We ran TASK on vacant O site near the junction of GeO2 with the (111) surface of Ge (3.6 Å into the amorphous GeO2 from interface 1, at a site bonded to 2 Ge) (remark: one site in one model; shallow levels aren't counted) and found that its stable defect charge state q from VBM to CBM of Ge is 0.00 e.